DFT results

Formula & Symmetry & System & Method & Remark & Result \\
\hline
Ti$_{6}$AuPd & Pm$\bar{3}$, #200 & - & PET-OMAD-S (machine-learned potential) & - & v$_{L}$ (polycrystal) 5.325 km s⁻¹; speed of sound (shear waves, polycrystal) 2.886 km s⁻¹; θ$_{D}$^el 382.3 K \\
InAl3P2As2 & R3m & +2% biaxial strain in the (0001) plane, other dimensions held & SevenNet-0 (machine-learned potential) & - & strain energy 9.285 meV/atom; direction-averaged in-plane stress σ$_{ip}$ (positive for tension) 3.022 GPa \\
Cs2SI4Br2 & I4/mmm & - & HLE17 & - & calculated bandgap 0.79 eV \\
Mo2Si & P-31m & - & DFT-PBEsol & - & lowest zone-centre optic mode frequency (negative when imaginary) -36.67 1/cm \\
Li2Ag2SeS & Pm & - & DFT-PBEsol & - & maximum zone-centre vibrational frequency of the computational cell 402.5 1/cm; ΔE$_{mix}$ vs. Pmn21 LiAgS and Pmn21 LiAgSe 3.035 meV/atom \\
Sn$_{2}$GeSeS$_{2}$ & Cm, #8 & - & DFT-PBEsol & - & calculated bandgap 0.00 eV \\
SrMgZn$_{2}$F$_{8}$ & Cmmm, #65 & - & DFT-PBEsol & - & heat of formation -2.95 eV per atom \\
LiInS$_{2}$ & R$\bar{3}$m, #166 & - & DFT-PBEsol & - & static ε$_{r}$ 22.5 \\
Ba2AgAuAs2 & P-6m2 & - & DFT-HSE06 & - & elastic stiffness constant C$_{33}$ 73.21 GPa; elastic stiffness constant C$_{44}$ 27.91 GPa; ν$_{H}$ 0.236; v$_{L}$ (polycrystal) 3.630 km s⁻¹; speed of sound (shear waves, polycrystal) 2.134 km s⁻¹; θ$_{D}$^el 232.6 K \\
Sb$_{2}$Al$_{3}$As$_{5}$ & I$\bar{4}$m2, #119 & pressurized to 3 GPa & DFT-r2SCAN & - & lowest zone-centre optic mode frequency (negative when imaginary) -36.73 1/cm \\
BaRhIrSi2 & I-4m2 & - & PET-OMat-S (machine-learned potential) & - & elastic stiffness constant C$_{44}$ 44.92 GPa; ν$_{H}$ 0.217; v$_{L}$ (polycrystal) 4.126 km s⁻¹; speed of sound (shear waves, polycrystal) 2.480 km s⁻¹; θ$_{D}$^el 296.1 K \\
V$_{3}$Mo$_{5}$ & P4/mmm, #123 & -1.5% equibiaxial strain in (001), other strain components zero & DFT-r2SCAN & - & DOS near E$_{F}$ (about ±0.2 eV) 0.528 states/eV per atom; strain energy 12.13 meV/atom; direction-averaged in-plane stress σ$_{ip}$ (positive for tension) -9.380 GPa \\
CaS$_{3}$ & Aea2, #41 & - & MACE-MPA-0 (machine-learned potential) & doubtful: it relaxed to a cell whose proportions differ from the given one's by over 8% & heat of formation -0.95 eV per atom \\
MgLaMn$_{2}$Al & F222, #22 & - & HSE12s & - & calculated bandgap 0.00 eV \\
C$_{3}$IN & P2$_{1}$/m, #11 & - & rVV10 & - & heat of formation 0.58 eV per atom \\
Ti3C2 & C2/m & - & DFT-HSE06 & - & DOS near E$_{F}$ (about ±0.2 eV) 0.321 states/eV per atom \\
Ag3SiF7 & Cm & - & DFT-PBEsol & - & lowest zone-centre optic mode frequency (negative when imaginary) 33.50 1/cm \\
CdHg$_{4}$Zn$_{3}$Te$_{8}$ & P3m1, #156 & - & DFT-PBEsol & - & elastic stiffness constant C$_{44}$ 13.54 GPa; ν$_{H}$ 0.338; v$_{L}$ (polycrystal) 3.061 km s⁻¹; speed of sound (shear waves, polycrystal) 1.515 km s⁻¹; θ$_{D}$^el 159.5 K \\
Ta$_{4}$AlW$_{5}$ & P4/mmm, #123 & +1% equibiaxial strain in (001), other strain components zero & DFT-PBEsol & - & DOS near E$_{F}$ (about ±0.2 eV) 0.711 states/eV per atom; strain energy 5.464 meV/atom; direction-averaged in-plane stress σ$_{ip}$ (positive for tension) 5.402 GPa \\
Y$_{2}$LiSb$_{4}$ & P$\bar{4}$m2, #115 & - & optPBE-vdW & - & heat of formation -0.72 eV per atom \\
CaNiGa$_{6}$ & P4/mmm, #123 & at the lattice parameters of CaAuGa$_{6}$ & DFT-r2SCAN & - & phonon resistivity ρ$_{ph}$ perpendicular to c at room temperature 16.04 uOhm cm; phonon-limited resistivity along the c axis at room temperature 50.60 uOhm cm; e-ph coupling constant 0.557; electron mean free path (EMFP) at room temperature 7.307 nm \\
Y$_{4}$In$_{2}$O$_{9}$ & Cm, #8 & - & SevenNet-0+D3(BJ) (machine-learned potential) & doubtful: the cell and its end members may not have kept one structure & ΔE$_{mix}$ vs. C2/m Y$_{2}$O$_{3}$ and C2/m In$_{2}$O$_{3}$ 25.41 meV/atom \\
Hf$_{3}$TaN$_{4}$ & Pmm2, #25 & uniaxial strain ε = +2.25% along [100] & DFT-PBEsol & - & e-ph coupling constant 0.427; electron mean free path (EMFP) at room temperature 6.929 nm \\
AlInS$_{2}$Se & Cc, #9 & - & DFT-r2SCAN & - & static ε$_{r}$ 7.5 \\